Crystal	Symmetry	Method	Remark	Formation energy referenced to the P4/mmm phases of La₂AsTe and La₂SbTe [meV per atom]
La₆Sb₂AsTe₃	C2/m	DFT-LDA	doubtful: it includes the strain energy of another functional's geometry	-2.155